HSE06 hybrid DFT gives Ba$_2$NF in R$\bar{3}$m, no. 166 ((0001) in-plane biaxial strain of +1.6%) a computed band gap of 1.84 eV. r2SCAN meta-GGA predicts that SrP$_2$O$_6$ in P$\bar{3}$1m, no. 162 has a static permittivity of 9.1. PBE0+SOC predicts that Zn$_2$TiPbO$_6$ in R3, no. 146 has a computed band gap of 4.16 eV. r2SCAN meta-GGA gives PbGe$_3$Si$_2$N$_8$ in R$\bar{3}$m, no. 166 a lowest optical phonon at the zone centre (negative if imaginary) of 85.13 cm⁻¹, a mean lattice thermal conductivity at 300 K of 13.93 W/(m K), a lattice thermal conductivity across the c axis at 300 K of 12.42 W/(m K), a lattice thermal conductivity along the c axis at 300 K of 16.94 W/(m K) and a mean lattice thermal conductivity at 300 K with a single isotope of each element of 14.19 W/(m K). GGA-PBEsol predicts that Sr$_2$La$_2$Ag$_2$Se$_5$S in C2/m, no. 12 has an energy of formation of -1.54 eV per atom. HSE06 hybrid DFT predicts that Cd$_3$Zn$_2$Se$_2$Te$_3$ in R3m, no. 160 ((0001) in-plane biaxial strain of +1.5%) (remark: without LO-TO splitting) has a top optical phonon of 215 cm⁻¹. GGA-PBEsol predicts that TaGe$_2$ in I4/mmm, no. 139 has a density of states within about 0.2 eV of the Fermi level of 0.273 states/eV per atom, a mean Fermi velocity of 7.889 10⁵ m/s, a Drude plasma energy (mean over directions) of 5.677 eV, a Drude plasma energy (in the basal plane) of 6.094 eV, a Drude plasma energy (along c) of 4.734 eV and a resistivity times mean free path, ρλ (mean over directions) of 13.61 10⁻¹⁶ Ω m². r2SCAN meta-GGA predicts that V$_4$NbC$_4$ in I4/m, no. 87 has a volume of 10.3 Å³ per atom. GGA-PBEsol predicts that ScBiO$_4$ in Cmmm, no. 65 has a lowest optical phonon at the zone centre (negative if imaginary) of 91.73 cm⁻¹, a mean lattice thermal conductivity at 300 K of 19.70 W/(m K) and a mean lattice thermal conductivity at 300 K with a single isotope of each element of 19.71 W/(m K). PET-OMAD-S (machine-learned potential) predicts that In$_2$Al$_2$N$_3$As in Pmm2, no. 25 has a volume of 15.3 Å³ per atom. HISS predicts that MgVO$_3$ in Cmcm, no. 63 (uniaxial [001] strain of -3%, laterally clamped) has a lowest optical phonon at the zone centre (negative if imaginary) of 94.75 cm⁻¹. r2SCAN meta-GGA gives MgTiCu$_4$ in F$\bar{4}$3m, no. 216 a resistivity at 300 K of 32.4 μΩ cm.